Computed values

non-crystalline InGaZnO4 formed by cooling at 3 kelvin per picosecond, Ga atom (neighbours O at 1.82, 1.87 and 1.88 Å; H at 1.53 Å; nearest metal Ga at 3.02 Å; 1.53 Å from the defect) at an O vacancy holding one H (charge -1; as H on metal; the missing O was bonded to 1 In and 2 Ga; nearest metals Ga at 1.6 Å, In at 1.6 Å, Ga at 2.2 Å, In at 3.1 Å and Ga at 3.6 Å) by r2SCAN (remark: such values missed their lab check; a learned potential made the glass; metals trap two of the electrons, and in HSE06 such forms are almost never as stable as charge +1) → quadrupole coupling C_Q of ⁷¹Ga 18.6 MHz, field-gradient asymmetry η 0.87